## rhombohedral I6 La1 Rb1 Tl2 [R3, No. 146]
r2SCAN results
lattice constant a: 8.785 Å
lattice constant c: 22.86 Å

## tetragonal Al1 Au2 Ti1 [P4/mmm, No. 123], (110) surface plane, 8.6 Å film
r2SCAN results
surface energy: 1.17 J/m²

## YInO3 [P63cm], Te substituting for In, 1 in 6
r²SCAN+rVV10 results
remark: doubtful
net spin moment of the cell: 0.500 μB
largest spin moment on one atom: 0.088 μB

## Ag2 Ta3, thin (110)-oriented layer, about 7 Å thick, with Au for the outermost Ag
PBEsol results
mean distance to the nearest neighbour: 2.760 Å
height between the outermost atoms: 4.744 Å
distance from a replaced site to the nearest atom of the rest of the film: 2.797 Å

## hexagonal Ir3 La2 Ru1 [P6₃/mmc, No. 194], (101̄0) surface plane, 9.4 Å film
PET-OMat-S (machine-learned potential) results
surface energy: 1.28 J/m²

## CaInAs [P4/nmm], (110) surface, 11.7 Å film
r²SCAN+SOC results
density of states within about 0.2 eV of the Fermi level: 0.242 states/eV per atom

## monoclinic Ca3 Ga2 Ge4 [C2/m, No. 12], In substituting for Ge (next to 1 Ga and 2 Ge), 1 in 12
r2SCAN results
density of states within about 0.4 eV of the Fermi level: 0.194 states/eV per atom

## tetragonal As2 Mn1 Ni1 Sr1 [I4̄m2, No. 119], (100) surface plane, 8.0 Å film
PBEsol+DMFT results
largest lasting moment of a d shell in the paramagnet: 3.117 μB
largest instantaneous moment of a d shell: 3.346 μB

## MgNi2Ga [P4/mmm], (110) surface, 8.3 Å film
r²SCAN+rVV10 results
surface energy: 1.44 J/m²

## β-Ta₂N, (112̄0) surface plane, 7.9 Å film
N12 results
calculated band gap: 0.00 eV
experiment: bulk Ta2N (phase not stated): band gap 0 eV (metallic, no gap)

## monoclinic ordered Sn₀.₂Ge₀.₈S₀.₈Se₀.₂ [Cm, No. 8]
r²SCAN+rVV10 results
lattice constant a: 6.624 Å
lattice constant b: 3.825 Å
lattice constant c: 17.33 Å

## orthorhombic As3 Cd1 Cs1 Zn3 [Pmm2, No. 25], neutral Zn self-interstitial, 32-atom cell
LDA results
remark: doubtful
net spin moment of the cell: 0.000 μB